First-principles data

- CuPd2Ca2 (space group Immm), neutral missing Ca atom (VCa), 30-site supercell: r2SCAN+SOC average DOS within approximately ±0.4 eV of the Fermi level 0.342 states/eV per atom
- InCu2AuS4 (space group I-42m), neutral missing Au atom (VAu), 32-site supercell: r2SCAN+SOC (remark: doubtful: the average over energy may be far from the value at the Fermi level itself, and can even change the other way) average DOS within approximately ±0.4 eV of the Fermi level 0.629 states/eV per atom
- AsS2 (space group P-3m1): PBEsol+D3(BJ) average DOS within approximately ±0.4 eV of the Fermi level 0.412 states/eV per atom
- AlCo6Ti (space group P4/mmm), neutral missing Co atom (VCo) (next to 2 Al, 8 Co and 2 Ti), 32-site supercell: PBEsol average DOS within approximately ±0.4 eV of the Fermi level 1.275 states/eV per atom, spin polarization around the Fermi energy -58.91 %, net μ_spin per cell 23.9 μ_B, highest spin moment of any atom 1.394 μ_B
- Cu2Ni4Co (space group C2/m): PBEsol average DOS within approximately ±0.4 eV of the Fermi level 1.198 states/eV per atom, spin polarization around the Fermi energy -56.79 %, highest spin moment of any atom 1.710 μ_B, ΔH_mix relative to Co5Cu2 (C2/m) and Ni5Cu2 (C2/m) -4.180 meV per atom
- Sc4As3Te (space group Cmmm), S substituting for Te, 1 in 4: r²SCAN average DOS within approximately ±0.4 eV of the Fermi level 0.280 states/eV per atom
- TaIrCoAl (space group P4mm): r²SCAN average DOS within approximately ±0.4 eV of the Fermi level 0.582 states/eV per atom
- CoMg4 (space group I4/m), neutral missing Co atom (VCo), 60-site supercell: BEEF-vdW average DOS within approximately ±0.4 eV of the Fermi level 0.573 states/eV per atom, spin polarization around the Fermi energy -8.53 %, net μ_spin per cell 1.585 μ_B, highest spin moment of any atom 0.701 μ_B